DFT results

A surface Mo atom (bonded to 10 Mo, and to 2 C and Co of the adsorbate; 0.1 Å below the adsorbate-free surface's top heavy atom) beside intact adsorbed CoCp(CO)2 on adsorbate-free Mo (110) facet (coverage 0.89 per nm²) was studied in r2SCAN ΔSCF on r2SCAN+rVV10 geometries (remark: its lab check passed, but had no case like this), where its E_B(Mo 3d5/2) (E_F = 0, calibrated to one experimental line) equals 227.48 eV, its binding energy offset of the molybdenum 3d5/2 photoemission peak from the substrate's own peak equals -0.41 eV, its ΔBE_initial(Mo 3d5/2) vs. substrate peak equals -0.42 eV and its final-state component of the Mo 3d5/2 CLS (referenced to the substrate line) equals 0.01 eV.